| crystal | symmetry | method | Hund's coupling J in the frontier d bands by constrained RPA [eV] | ratio of the cost of moving an electron between two ions to its orbitals' spread by hopping | ratio U/W of the frontier d bands by constrained RPA | repulsion U in the frontier d bands by constrained RPA [eV] |
|---|---|---|---|---|---|---|
| scheelite-type terbium chromate(V) | - | constrained RPA (on r2SCAN's bands without spin) | 0.39 | 3.32 | 3.72 | 3.2 |
| CdCl2-type nickel(II) iodide | R3̄m, no. 166 | constrained RPA (on PBEsol's bands without spin) | 0.27 | 1.99 | 1.52 | 1.5 |
| α-molybdenum trichloride | C2/m, no. 12 | constrained RPA (on r2SCAN's bands without spin) | 0.31 | 2.79 | 2.74 | 3.4 |
| vanadomalayaite (CaVSiO₅) | - | constrained RPA (on PBEsol's bands without spin) | 0.41 | 2.50 | 1.87 | 3.5 |